First-principles data

CSi5 (space group No. 44), neutral carbon on the silicon site (next to 2 C), 30-atom cell by DFT-LDA → mean density of states in a window of roughly ±0.4 eV centred on E_F 0.099 states/eV per atom
NiAs-type BiPt by r2SCAN meta-GGA (remark: doubtful) → mean density of states in a window of roughly ±0.4 eV centred on E_F 0.544 states/eV per atom
C2NbSi (space group No. 156), phosphorus substituting for silicon (site 1 of 3), 1 in 9 by AM05 → mean density of states in a window of roughly ±0.4 eV centred on E_F 0.373 states/eV per atom
Co2Rh (space group No. 187) by vdW-DF-C09 → mean density of states in a window of roughly ±0.4 eV centred on E_F 1.183 states/eV per atom, spin polarisation of the electronic states near the Fermi level -24.34 %, largest local spin magnetic moment μ_spin 1.890 Bohr magnetons
C3N4Ti7 (space group No. 160), sulfur substituting for nitrogen (site 3 of 4), 25% S by r²SCAN+rVV10 → mean density of states in a window of roughly ±0.4 eV centred on E_F 0.354 states/eV per atom
Ni2Pd (space group No. 164) by DFT (PBEsol) → mean density of states in a window of roughly ±0.4 eV centred on E_F 1.484 states/eV per atom, spin polarisation of the electronic states near the Fermi level -63.22 %, largest local spin magnetic moment μ_spin 0.744 Bohr magnetons
MgRuSn4 (space group No. 140) by DFT (PBEsol) → mean density of states in a window of roughly ±0.4 eV centred on E_F 0.238 states/eV per atom
Ge3Si3Sn2 (space group No. 6), neutral germanium on the tin site (site 1 of 2), 32-atom cell by DFT (PBE) → mean density of states in a window of roughly ±0.4 eV centred on E_F 0.092 states/eV per atom
Zr2CN (space group P4/mmm), Hf substituting for Zr (next to 2 C and 4 N), 1 in 16 by revPBE → mean density of states in a window of roughly ±0.4 eV centred on E_F 0.237 states/eV per atom
NiSbSe4 (space group P2/m), neutral Sb-on-Ni antisite, 24-atom cell by DFT (PBEsol) → mean density of states in a window of roughly ±0.4 eV centred on E_F 0.491 states/eV per atom
Cr2N5Ti3 (space group No. 12) by r2SCAN meta-GGA → mean density of states in a window of roughly ±0.4 eV centred on E_F 0.335 states/eV per atom, spin polarisation of the electronic states near the Fermi level -26.84 %, largest local spin magnetic moment μ_spin 2.189 Bohr magnetons
AuSb2 (space group Pa-3), As substituting for Sb, 1 in 16 by DFT (PBE) → mean density of states in a window of roughly ±0.4 eV centred on E_F 0.426 states/eV per atom
Se4SnTi (space group No. 10), phosphorus substituting for selenium (next to 1 Sn and 2 Ti), 1 in 16 by r²SCAN+D3(BJ) → mean density of states in a window of roughly ±0.4 eV centred on E_F 0.219 states/eV per atom
Ti2TaAl5 (space group P4/mmm), neutral Ta vacancy, 32-atom cell by DFT (PBE) → mean density of states in a window of roughly ±0.4 eV centred on E_F 0.595 states/eV per atom
silver subfluoride (Ag2F) (space group No. 164) by DFT-LDA (remark: doubtful) → mean density of states in a window of roughly ±0.4 eV centred on E_F 0.126 states/eV per atom
HfSe3TeZr (space group No. 6), indium substituting for zirconium, 1 in 4 by PBE+D3(BJ) (remark: doubtful) → mean density of states in a window of roughly ±0.4 eV centred on E_F 0.199 states/eV per atom
Zr2Ni (space group I4/mcm), Cu substituting for Ni, under +1.2% of biaxial strain in the (001) plane, 12.5% Cu by DFT (PBE) → mean density of states in a window of roughly ±0.4 eV centred on E_F 1.069 states/eV per atom
LiS6Ti3 (space group No. 164) by PBE+D3(BJ) → mean density of states in a window of roughly ±0.4 eV centred on E_F 0.353 states/eV per atom
MoSTe (space group No. 156), iodine substituting for tellurium (site 4 of 4), 25% I by r²SCAN+rVV10 → mean density of states in a window of roughly ±0.4 eV centred on E_F 0.228 states/eV per atom
PdSe2 (space group No. 205), gold substituting for palladium, 1 in 8 by rSCAN → mean density of states in a window of roughly ±0.4 eV centred on E_F 0.543 states/eV per atom
Al5CuMoW (space group No. 123), nickel substituting for copper, 1 in 4 by DFT (PBE) (remark: doubtful) → mean density of states in a window of roughly ±0.4 eV centred on E_F 0.300 states/eV per atom
NbW2MoSe8 (space group Pmm2), neutral Nb interstitial, 24-atom cell by DFT (PBEsol) (remark: doubtful) → mean density of states in a window of roughly ±0.4 eV centred on E_F 0.426 states/eV per atom
FeGa2N2Ni5 (space group No. 139) by DFT (PBE) → mean density of states in a window of roughly ±0.4 eV centred on E_F 0.495 states/eV per atom, spin polarisation of the electronic states near the Fermi level -5.19 %, largest local spin magnetic moment μ_spin 1.879 Bohr magnetons
Ni5Zr (space group No. 216), neutral zirconium-site vacancy, 24-atom cell by DFT (PBE) (remark: doubtful) → mean density of states in a window of roughly ±0.4 eV centred on E_F 1.497 states/eV per atom